[harmonic transition-state theory on optB88-vdW//rev-vdW-DF2] SiHCl3* → SiCl3* + H* over Si-terminated tetragonal WSi2(112) in the presence of 9.6 CO per nm², in-plane cell area 1.24 nm² (remark: the same calculation in rev-vdW-DF2 missed its lab check on clean surfaces' barriers; the surface itself rearranges; the layer rearranges into a lower form than its reference; the layer has a lower arrangement that the search missed; the barrier may be far too high, as the path may not begin at the reactant's lowest pose; the saddle has no imaginary mode on a rigid slab; a structure isn't fully relaxed; counts from the reactant's rearranged layer; the top may be too high, as its layer is in a higher form than the reactant's; the search may have missed a lower arrangement of the layer; may include a further rebuilding of the surface; the layer is metastable; the saddle is mainly another motion than the bond's breaking; may be too fast, as any rise to the separated fragments isn't counted): decadic logarithm of the forward rate coefficient in s⁻¹ at 200 °C = -5.6, decadic logarithm of the forward rate coefficient in s⁻¹ at 300 °C = -2.5, decadic logarithm of the forward rate coefficient in s⁻¹ at 400 °C = -0.3